First-principles data

Q: What does WC give for hexagonal sodium antimonide(10-10) surface [P63/mmc] (13.9 Å thick film)?
A: The vacuum work function is 3.17 eV.

Q: What does DFT-PBEsol give for α-tungsten disilicide(110) surface (20.4 Å thick film)?
A: The vacuum work function is 4.36 eV.
Experiment gives WSi2 (I4/mmm) a work function of 4.7 eV (approximate mid-value of reported values).

Task: estimate the DFT-PBEsol result for a neutral Ti vacancy in a sheet of HfTiTe4 (36-atom cell).
Answer: vacuum work function 5.06 eV

Q: What does DFT-r2SCAN give for VTaC2(110) surface [P4/mmm] (6.5 Å thick film)?
A: The vacuum work function is 3.73 eV.

Q: What does DFT-PBEsol give for SnGeSb2Te5(010) surface [Cm] (9.2 Å thick film)?
A: The vacuum work function is 4.62 eV.

Q: What does DFT-r2SCAN give for Pd4Co2Si3(010) surface [Amm2] (20.6 Å thick film) (remark: doubtful)?
A: The vacuum work function is 4.73 eV.

Q: What does DFT-PBEsol give for RuCuAl4(100) surface [I422] (5.9 Å thick film)?
A: The vacuum work function is 4.27 eV.

Q: What does DFT-PBE give for MgYTl(10-10) surface [P-62m] (6.5 Å thick film)?
A: The vacuum work function is 3.22 eV.

Task: estimate the DFT-PBE result for HfTaO4(11-20) surface [R-3m] (7.1 Å thick film).
Answer: vacuum work function 2.84 eV

Task: estimate the DFT-PBE result for the (100) surface of Ni3Fe [Pmmn] (6.0 Å film).
Answer: vacuum work function 4.74 eV

Task: estimate the DFT-r2SCAN result for CSi7(010) surface [Cm] (5.4 Å thick film).
Answer: vacuum work function 5.07 eV

Q: What does DFT-PBE give for the (110) surface of RuNiAl2 [P4/mmm] (8.4 Å film)?
A: The vacuum work function is 4.93 eV.

Task: estimate the PBE+D3(BJ) result for a sheet of Ni2SeTe [R3m] (4 layers) (remark: doubtful).
Answer: vacuum work function 4.87 eV

Q: What does WC give for ordered Ta0.5Nb0.5N(100) surface [Imm2] (4.4 Å thick film)?
A: The vacuum work function is 3.65 eV.

Q: What does PBE+D3(BJ) give for As substituting for Se (site 1 of 4) in a sheet of Sn2GeS2Se4 (12.5% As) (remark: doubtful)?
A: The vacuum work function is 4.81 eV.

Task: estimate the DFT-PBE result for CoAg(10-10) surface [R-3m] (3.9 Å thick film).
Answer: vacuum work function 4.53 eV